Computed values

(100)-oriented molybdenum with 1.3 × 10¹⁴ fluorine atoms/cm² added to its bare surface, recoil ejection of MoF from the surface, 7.926 eV outward recoil normal to the surface applied to all of MoF including shared ligands, one trajectory, 9 Mo-Mo and 1 F-Mo bonds to the surface, Mo 1.69 Å below the highest atom, A = 0.79 nm², T = 0 K / r2SCAN molecular dynamics / maximum atomic displacement in the slab as the MoF clears the surface 0.29 angstrom
Ir(111), with a quarter layer of O in fcc hollows (2×2), recoil ejection of IrO from the surface, 9.908 eV outward recoil normal to the surface applied to all of IrO including shared ligands, one trajectory, 9 Ir-Ir and 2 O-Ir bonds to the surface, Ir 1.22 Å below the highest atom, A = 1.02 nm², T = 0 K / r2SCAN molecular dynamics / maximum atomic displacement in the slab as the IrO clears the surface 0.16 angstrom
monolayer MoS<sub>2</sub> with 5.7 O per nm² added, recoil ejection of SO3 from the surface, kick along the outward normal to the group SO3 as a whole with ligands that it shared with its neighbours, which has 1 S-Mo, 1 S-O and 1 O-Mo bonds to the surface and whose S lies 1.18 Å below the highest atom, 1.40 nm² cell at 0 K, one trajectory after a recoil of 3.903 eV / r2SCAN molecular dynamics (remark: may be off, as the trajectory didn't conserve energy well) / maximum atomic displacement in the slab as the SO<sub>3</sub> clears the surface 1.07 angstrom
HF-modified H:Si<sub>0.5</sub>Ge<sub>0.5</sub>(100)-(2×1) (2.4 added HF/nm², originally one H per dimer atom), recoil ejection of SiH2 from the surface, 1.22 nm² cell, 0 K, one simulation of a 5.216 eV kick along the outward normal to the whole SiH<sub>2</sub> unit, which is anchored by 2 Si-Ge bonds and whose Si sits 2.95 Å below the top atom / r2SCAN molecular dynamics / maximum atomic displacement in the slab as the SiH<sub>2</sub> clears the surface 0.70 angstrom
hydroxylated monoclinic HfO2(-111), with 2.3 terminal OH and 2.3 bridging OH per nm², then modified (added HF: 6.1 per nm²), recoil ejection of H2O from the surface, kick along the outward normal to the group H2O as a whole, which has no covalent bonds to the surface and whose O is outermost, 1.31 nm² cell at 0 K, one trajectory after a recoil of 0.8847 eV / r2SCAN molecular dynamics (remark: may be off, as the trajectory didn't conserve energy well) / maximum atomic displacement in the slab as the H<sub>2</sub>O clears the surface 0.47 angstrom
initially clean asymmetric-dimer Si(100)-p(2×2) with Br added to a coverage of 3.4 × 10¹⁴ atoms/cm², recoil ejection of SiBr from the surface, COM kick to SiBr along the outward normal, E<sub>recoil</sub> = 17.28 eV, 3 Si-Si bonds to slab, group's Si at depth 2.08 Å from topmost atom, A<sub>cell</sub> = 1.18 nm², T = 0 K, one run / r2SCAN molecular dynamics / maximum atomic displacement in the slab as the SiBr clears the surface 0.56 angstrom
initially bare β-Si3N4(10-10), then modified (added HF: 0.8 per nm²), recoil ejection of NH from the surface, kick along the outward normal to the group NH as a whole, which has 2 N-Si bonds to the surface and whose N lies 2.06 Å below the highest atom, 1.32 nm² cell at 0 K, one trajectory after a recoil of 9.198 eV / r2SCAN molecular dynamics / maximum atomic displacement in the slab as the NH clears the surface 0.33 angstrom